{"compound": "Mg2TeO5", "space_group": "C2/c, no. 15", "system": "In_Mg center, x_In = 25%", "method": "r2SCAN meta-GGA", "lattice parameter a [Å]": 10.59, "lattice parameter b [Å]": 5.278, "cell parameter along the c axis [Å]": 7.343, "avg. dopant–NN distance (6 neighbors) [Å]": 2.192, "ΔV/V (per-atom volumes) [%]": 7.055}
{"compound": "In2GaAs3 (indium gallium arsenide)", "space_group": "R3, no. 146", "method": "r2SCAN meta-GGA", "lattice parameter a [Å]": 7.280, "cell parameter along the c axis [Å]": 20.78}
{"compound": "thallium monotelluride (TlTe)", "space_group": "C2/c, no. 15", "system": "Bi_Tl center, 1 of 16 replaced", "method": "r2SCAN meta-GGA", "lattice parameter a [Å]": 14.63, "lattice parameter b [Å]": 13.16, "cell parameter along the c axis [Å]": 6.321, "avg. dopant–NN distance (10 neighbors) [Å]": 3.554, "ΔV/V (per-atom volumes) [%]": 1.707}
{"compound": "CoCu7", "space_group": "P2/m", "system": "Fe substituting for Cu (site 4 of 5), 1 in 28", "method": "r2SCAN meta-GGA", "lattice parameter a [Å]": 4.400, "lattice parameter b [Å]": 2.519, "cell parameter along the c axis [Å]": 8.392, "avg. dopant–NN distance (12 neighbors) [Å]": 2.530, "ΔV/V (per-atom volumes) [%]": -0.122}
{"compound": "Mg-Ga compound Mg2Ga5", "space_group": "I4/mmm, no. 139", "system": "Cu_Mg center, 1 of 12 replaced", "method": "r2SCAN meta-GGA", "lattice parameter a [Å]": 8.533, "cell parameter along the c axis [Å]": 7.056, "avg. dopant–NN distance (10 neighbors) [Å]": 2.805, "ΔV/V (per-atom volumes) [%]": -1.005}
{"compound": "ordered SnS1.5Se0.5", "system": "I_Se center in a sheet, 1 of 6 replaced", "method": "r2SCAN meta-GGA", "lattice parameter a [Å]": 7.470, "lattice parameter b [Å]": 12.89, "height difference Δz between the highest and lowest atoms [Å]": 3.668, "avg. dopant–NN distance (3 neighbors) [Å]": 3.085, "per-atom area change ΔA/A_0 [%]": 0.900}
{"compound": "Pd-Ni compound Pd2Ni", "space_group": "I4/mmm, no. 139", "method": "r2SCAN meta-GGA", "lattice parameter a [Å]": 2.745, "cell parameter along the c axis [Å]": 10.85, "density [g cm⁻³]": 11.03, "mean nearest-neighbour distance [Å]": 2.576, "shortest nearest-neighbor distance [Å]": 2.576}
{"compound": "rhombohedral perovskite potassium niobate", "system": "Pb_Nb center, 1 of 7 replaced", "method": "r2SCAN meta-GGA", "lattice parameter a [Å]": 5.720, "cell parameter along the c axis [Å]": 7.017, "avg. dopant–NN distance (6 neighbors) [Å]": 2.145, "ΔV/V (per-atom volumes) [%]": 1.889}
{"compound": "AgHg2BS4", "space_group": "Pmn21, no. 31", "system": "Au_Hg center, 1 of 8 replaced", "method": "r2SCAN meta-GGA", "lattice parameter a [Å]": 7.778, "lattice parameter b [Å]": 6.614, "cell parameter along the c axis [Å]": 6.414, "avg. dopant–NN distance (4 neighbors) [Å]": 2.584, "ΔV/V (per-atom volumes) [%]": -0.963}
{"compound": "TlIn5S6", "space_group": "P21/m", "method": "r2SCAN meta-GGA", "lattice parameter a [Å]": 8.847, "lattice parameter b [Å]": 3.946, "cell parameter along the c axis [Å]": 17.75}
{"compound": "Ta5B2Si", "space_group": "Fmmm, no. 69", "system": "Sn_Si center, 1 of 4 replaced", "method": "r2SCAN meta-GGA", "lattice parameter a [Å]": 8.846, "lattice parameter b [Å]": 8.849, "cell parameter along the c axis [Å]": 11.63, "avg. dopant–NN distance (10 neighbors) [Å]": 2.777, "ΔV/V (per-atom volumes) [%]": 1.990}
{"compound": "Ga6P3As2Sb", "space_group": "Pm, no. 6", "method": "r2SCAN meta-GGA", "lattice parameter a [Å]": 5.619, "lattice parameter b [Å]": 3.986, "cell parameter along the c axis [Å]": 11.97}
{"compound": "Ta2CrB6", "space_group": "P6/mmm", "system": "P substituting for B (site 1 of 2), 1 in 24", "method": "r2SCAN meta-GGA", "lattice parameter a [Å]": 3.082, "cell parameter along the c axis [Å]": 9.789, "avg. dopant–NN distance (3 neighbors) [Å]": 1.889, "ΔV/V (per-atom volumes) [%]": 2.268}
{"compound": "CoSb2-type iridium pernitride", "system": "Ge_N center (site 2 of 2), 1 of 32 replaced", "method": "r2SCAN meta-GGA", "lattice parameter a [Å]": 4.888, "lattice parameter b [Å]": 4.949, "cell parameter along the c axis [Å]": 4.924, "average distance from the dopant atom to the nearest neighboring atom [Å]": 1.771, "ΔV/V (per-atom volumes) [%]": 3.024}
{"compound": "CrB-type NbB", "space_group": "Cmcm", "system": "Ga substituting for B, 1 in 14", "method": "r2SCAN meta-GGA", "lattice parameter a [Å]": 3.332, "lattice parameter b [Å]": 8.812, "cell parameter along the c axis [Å]": 3.208, "avg. dopant–NN distance (2 neighbors) [Å]": 2.111, "ΔV/V (per-atom volumes) [%]": 3.115}
{"compound": "Be2H4BNO3F2", "space_group": "R3, no. 146", "method": "r²SCAN+D3(BJ)", "lattice parameter a [Å]": 4.438, "cell parameter along the c axis [Å]": 18.93}
{"compound": "NbPtS2Se2", "space_group": "Pm", "method": "r²SCAN+D3(BJ)", "lattice parameter a [Å]": 5.929, "lattice parameter b [Å]": 3.515, "cell parameter along the c axis [Å]": 5.935, "density [g cm⁻³]": 6.849, "mean nearest-neighbour distance [Å]": 2.457, "β (conventional cell) [deg]": 91.04}
{"compound": "Hf2Nb2TiC5 (hafnium niobium titanium carbide)", "space_group": "R-3m, no. 166", "method": "r2SCAN meta-GGA", "lattice parameter a [Å]": 3.195, "cell parameter along the c axis [Å]": 39.05}
{"compound": "L21 MnCo2Sn", "system": "Ag_Sn center, 1 of 8 replaced", "method": "GGA-PBEsol", "lattice parameter a [Å]": 5.883, "avg. dopant–NN distance (8 neighbors) [Å]": 2.571, "ΔV/V (per-atom volumes) [%]": -0.864}
{"compound": "Fe-Ni compound FeNi7", "space_group": "P4/mmm, no. 123", "method": "r2SCAN meta-GGA", "lattice parameter a [Å]": 4.957, "cell parameter along the c axis [Å]": 3.476}
{"compound": "Cd4Hg3S5Se2", "space_group": "Cm, no. 8", "system": "Sb_Se center (next to 3 Cd and 1 Hg), 1 of 6 replaced", "method": "r2SCAN meta-GGA", "lattice parameter a [Å]": 7.317, "lattice parameter b [Å]": 4.224, "cell parameter along the c axis [Å]": 24.45, "avg. dopant–NN distance (4 neighbors) [Å]": 2.726, "ΔV/V (per-atom volumes) [%]": 0.903}
{"compound": "AgCuHgGeS4", "space_group": "I-4, no. 82", "system": "P_S center, 1 of 16 replaced", "method": "r2SCAN meta-GGA", "lattice parameter a [Å]": 5.622, "cell parameter along the c axis [Å]": 10.85, "avg. dopant–NN distance (4 neighbors) [Å]": 2.347, "ΔV/V (per-atom volumes) [%]": 0.013}
{"compound": "Ru-Co-Ni compound Ru2CoNi", "space_group": "R-3m, no. 166", "method": "GGA-PBEsol", "lattice parameter a [Å]": 2.586, "cell parameter along the c axis [Å]": 24.85, "density [g cm⁻³]": 11.07, "mean nearest-neighbour distance [Å]": 2.543, "shortest nearest-neighbor distance [Å]": 2.533}
{"compound": "xifengite (Fe5Si3)", "method": "r2SCAN meta-GGA", "lattice parameter a [Å]": 6.707, "cell parameter along the c axis [Å]": 4.661, "lab value": "a = 6.73, c = 4.7 Å (D8_8)"}